Calculated properties

GaInAu₂Te₄ (I222) by HSE06 -> calculated bandgap energy 1.19 eV